First-principles data

Formula, Space group, Case, Theory, Length of lattice vector a [Å], Unit-cell parameter c [Å], Average bond length at the dopant site (4 nearest neighbors) [Å], Relative variation of the volume per atom [%]
SnSi2Ge3, "P3m1, trigonal", "antimony on the germanium site (SbGe) (next to 4 Si), 1 out of 12", PBE, 4.143, 10.13, 2.660, 2.598